formula  symmetry  method  density of states within about 0.4 eV of the Fermi energy [states/eV per atom]
SrAuF4  No. 140  HSE06  0.436